DFT results

SCAN run on trigonal SnSi4C3Ge2 (P3m1, #156) finished: electronic DOS in a window of about ±0.4 eV centered on the Fermi energy = 0.117 states/eV per atom
DFT-PBE run on orthorhombic TlInBi2 (Pmma, #51), substitutional Mg impurity at the In site, 25% Mg-doped finished: electronic DOS in a window of about ±0.4 eV centered on the Fermi energy = 0.487 states/eV per atom
DFT-PBE run on Pt3Ni3Al2 (Pmmm), under +2.4% of biaxial strain in the (001) plane finished: electronic DOS in a window of about ±0.4 eV centered on the Fermi energy = 0.765 states/eV per atom, electron spin polarization in an energy window around EF = -29.87 %, max. atomic spin moment ms = 0.405 Bohr magnetons
DFT-PBEsol run on Ni2Ga2S4Br3Cl, sheet finished: electronic DOS in a window of about ±0.4 eV centered on the Fermi energy = 0.410 states/eV per atom, max. atomic spin moment ms = 0.056 Bohr magnetons, mixing enthalpy ΔH_mix with respect to NiGaS2Br2 and NiGaS2Cl2 in the same 2D structure = 5.071 meV/atom
DFT (r2SCAN) run on rock-salt ZrC finished: electronic DOS in a window of about ±0.4 eV centered on the Fermi energy = 0.129 states/eV per atom
DFT-PBEsol run on ε-Ag3Sn (Pmmn), neutral Sn-on-Ag antisite (site 1 of 2), 32-atom cell finished: electronic DOS in a window of about ±0.4 eV centered on the Fermi energy = 0.302 states/eV per atom
rev-vdW-DF2 run on trigonal NbMoSe3Te (P3m1, #156), substitutional S impurity at the Se site (site 1 of 3), on 1 of 12 sublattice sites (remark: doubtful: the cells may differ in a second way, such as a distortion that only some of them made, so their differences needn't come from the stated change) finished: electronic DOS in a window of about ±0.4 eV centered on the Fermi energy = 0.496 states/eV per atom
DFT-PBE run on NiAs-type CrSb, (11-20) face, film 8.0 angstroms in thickness finished: electronic DOS in a window of about ±0.4 eV centered on the Fermi energy = 0.618 states/eV per atom, electron spin polarization in an energy window around EF = 42.56 %, max. atomic spin moment ms = 3.311 Bohr magnetons
DFT (r2SCAN) run on tetragonal CaPd2Ge2 (I4/mmm, #139), substitutional Sr impurity at the Ca site, on 1 of 5 sublattice sites finished: electronic DOS in a window of about ±0.4 eV centered on the Fermi energy = 0.496 states/eV per atom
optB88-vdW run on Ti3C2Si (P63/mmc) finished: electronic DOS in a window of about ±0.4 eV centered on the Fermi energy = 0.320 states/eV per atom
revPBE run on cubic Ni7Pt (Fm-3m, #225) finished: electronic DOS in a window of about ±0.4 eV centered on the Fermi energy = 1.510 states/eV per atom, electron spin polarization in an energy window around EF = -67.02 %, max. atomic spin moment ms = 0.753 Bohr magnetons
optB88-vdW run on 1T-TiSe2, substitutional Sc impurity at the Ti site, doped at 1 in 9, biaxially strained by -3.6% in the (0001) plane finished: electronic DOS in a window of about ±0.4 eV centered on the Fermi energy = 0.331 states/eV per atom
PW91 run on tetragonal Ti2TaNbCo12 (I4/mmm, #139) finished: electronic DOS in a window of about ±0.4 eV centered on the Fermi energy = 1.147 states/eV per atom
DFT-PBE run on tetragonal TiAu2 (I4/mmm, #139), substitutional Zr impurity at the Ti site, 20% Zr-doped, under -0.8% (001) epitaxial strain finished: electronic DOS in a window of about ±0.4 eV centered on the Fermi energy = 0.591 states/eV per atom, electron spin polarization in an energy window around EF = 24.86 %, cell spin magnetic moment = 1.753 Bohr magnetons, max. atomic spin moment ms = 0.330 Bohr magnetons
DFT-PBE run on C1b MnPtSb, neutral Mn monovacancy, 24-atom supercell finished: electronic DOS in a window of about ±0.4 eV centered on the Fermi energy = 0.417 states/eV per atom, electron spin polarization in an energy window around EF = 27.30 %, cell spin magnetic moment = 26.56 Bohr magnetons, max. atomic spin moment ms = 3.805 Bohr magnetons
PBE+D3(BJ) run on rhombohedral Mg2Cu3Zn (R-3m, #166) (remark: doubtful: the average over energy may be far from the value at the Fermi level itself, and can even change the other way) finished: electronic DOS in a window of about ±0.4 eV centered on the Fermi energy = 0.390 states/eV per atom
DFT (r2SCAN) run on rhombohedral SrCu2Ga (R-3m, #166), substitutional Cd impurity at the Ga site, 12.5% Cd-doped finished: electronic DOS in a window of about ±0.4 eV centered on the Fermi energy = 0.419 states/eV per atom
DFT-PBE run on rhombohedral RuPdSi4 (R-3m, #166), substitutional As impurity at the Si site (10-fold site), on 1 of 16 sublattice sites finished: electronic DOS in a window of about ±0.4 eV centered on the Fermi energy = 0.343 states/eV per atom
DFT-PBE run on fcc Ni, neutral N interstitial defect, 27-atom supercell finished: electronic DOS in a window of about ±0.4 eV centered on the Fermi energy = 1.517 states/eV per atom, electron spin polarization in an energy window around EF = -57.60 %, cell spin magnetic moment = 13.79 Bohr magnetons, max. atomic spin moment ms = 0.666 Bohr magnetons
DFT (r2SCAN) run on tetragonal In5P3Bi2 (I-4m2, #119), substitutional Si impurity at the In site (site 3 of 3), 10% Si-doped finished: electronic DOS in a window of about ±0.4 eV centered on the Fermi energy = 0.110 states/eV per atom
DFT-PBEsol run on tetragonal TiHfCN (P4/mmm, #123), +0.5% biaxial strain in the (001) plane, indexed on the ordered cell finished: electronic DOS in a window of about ±0.4 eV centered on the Fermi energy = 0.292 states/eV per atom
DFT (r2SCAN) run on eta-MgZn2 finished: electronic DOS in a window of about ±0.4 eV centered on the Fermi energy = 0.228 states/eV per atom
DFT-PBEsol run on trigonal RuIr3Ni2Si3 (P3m1, #156), substitutional Ag impurity at the Ir site (next to 3 Ni, 1 Ru and 6 Si), on 1 of 12 sublattice sites finished: electronic DOS in a window of about ±0.4 eV centered on the Fermi energy = 0.685 states/eV per atom
DFT-PBE run on tetragonal KO3 (I4/mcm, #140), substitutional Ba impurity at the K site (site 2 of 2), on 1 of 8 sublattice sites (remark: doubtful) finished: electronic DOS in a window of about ±0.4 eV centered on the Fermi energy = 0.652 states/eV per atom